DFT results

r²SCAN+rVV10 gives MgMo6Te6 (C2/m, monoclinic) a bulk modulus B_0 of 38 GPa.